Simulation summary

TaVP (space group Pnma, no. 62) by r²SCAN → crystallographic density Dx 10.55 g/cm^3, energy relative to the most stable decomposition products -54 meV per atom, E_coh per atom 6.25 eV atom⁻¹, total DOS at the Fermi energy 0.57 per eV per atom